tetragonal tungsten disilicide (I4/mmm), (001) face, 11.7 Å thick | SevenNet-l3i5 (machine-learned potential) | surface energy per unit area: 1.84 J m-2
Al3BN4 (Cmc2_1), Zn_Al defect (site 2 of 2), 1/18 substitution | DFT (r2SCAN) | calculated widest band gap in the vicinity of the Fermi level: 4.040 eV | calculated energy gap between occupied and unoccupied states: 0.000 eV
AlInO3 (P63/mmc) | DFT (r2SCAN) | calculated band gap: 3.04 eV
Hg2CdSe3 (P3m1), neutral Hg_Se defect (next to 4 Hg), supercell size: 24 atoms | hybrid DFT (HSE06) | calculated widest band gap in the vicinity of the Fermi level: 0.722 eV | calculated energy gap between occupied and unoccupied states: 0.185 eV